First-principles data

[harmonic transition-state theory on optB88-vdW//rev-vdW-DF2] step in which adsorbed CH3C(O)CC(CH2)O and adsorbed O react to give adsorbed CH3C(O)CC(CH)O and adsorbed OH on Mo(110) (remark: the same calculation in rev-vdW-DF2 missed its lab check on barriers): log10 of the forward reaction rate per site in s⁻¹ at unit coverages and 200 °C = -4.6, log10 of the forward reaction rate per site in s⁻¹ at unit coverages and 300 °C = -1.6, log10 of the forward reaction rate per site in s⁻¹ at unit coverages and 400 °C = 0.6, log10 of the reverse rate constant in s⁻¹ at 300 °C, per site at unit coverages = 7.4
[harmonic transition-state theory on optB88-vdW//rev-vdW-DF2] ring opening of adsorbed cyclo[C(C)CCHCHCH] to CCHCHCHCC* on Ru(0001) (remark: the same calculation in rev-vdW-DF2 missed its lab check on barriers): log10 of the forward rate coefficient in s⁻¹ at 200 °C = 6.8, log10 of the forward rate coefficient in s⁻¹ at 300 °C = 8.1, log10 of the forward rate coefficient in s⁻¹ at 400 °C = 9.0, log10 kr (s⁻¹) for the reverse reaction at 300 °C = 4.0
[harmonic transition-state theory on RPBE//rev-vdW-DF2] the reaction Rh(EtCp)* → Rh* + (EtCp)* on Rh(111) (remark: DFT didn't follow the whole path): log10 of the forward rate coefficient in s⁻¹ at 200 °C = -3.6, log10 of the forward rate coefficient in s⁻¹ at 300 °C = -0.8, log10 of the forward rate coefficient in s⁻¹ at 400 °C = 1.1, log10 of the reverse rate constant in s⁻¹ at 300 °C, per site at unit coverages = 7.2
[harmonic transition-state theory on rev-vdW-DF2] reaction Ir(Me-amd)* + O* → Ir(CH3NC(CH3)NCH2)* + OH* on Ir(111), Me-amd: N,N'-dimethylacetamidinate (remark: this method missed its lab check on barriers): log10 of the forward reaction rate per site in s⁻¹ at unit coverages and 200 °C = 0.1, log10 of the forward reaction rate per site in s⁻¹ at unit coverages and 300 °C = 2.3, log10 of the forward reaction rate per site in s⁻¹ at unit coverages and 400 °C = 3.9, log10 of the reverse rate constant in s⁻¹ at 300 °C, per site at unit coverages = 4.0